formula, case, method, remark, ⁷¹Ga quadrupolar coupling constant C_Q [MHz]
low-density non-crystalline InGaZnO4 (mass density 5.24 g/cm³), "Ga atom (bonded to 4 O; 3.24 Å from the defect) at an O vacancy holding two H (charge 0; as two H on metals; the missing O was bonded to 2 In and 1 Ga; nearest metals Ga at 1.8 Å, In at 2.3 Å, In at 2.4 Å, Ga at 3.2 Å and Ga at 3.4 Å)", LAK on r2SCAN geometries, such values missed their lab check; a learned potential made the glass, -15.9